{"formula": "Ti-Rh-Ir compound Ti2RhIr", "sg": "Cmmm, no. 65", "xc": "DFT-r2SCAN", "interband ε2 at 0.5 eV": 18, "interband ε2 at 0.75 eV": 16, "interband ε2 at 1 eV": 21, "interband ε2 at 1.25 eV": 23, "interband ε2 at 1.5 eV": 26, "interband ε2 at 2 eV": 25}
{"formula": "Ba2RuN2", "sg": "I4/mmm", "xc": "DFT-r2SCAN", "modulus of rigidity (G) [GPa]": 25.8, "Young's modulus of elasticity [GPa]": 67.9, "Poisson's ratio σ": 0.32, "crystal density [g/cm³]": 5.91, "bulk modulus [GPa]": 61.1, "elastic anisotropy index Aᵁ": 0.67}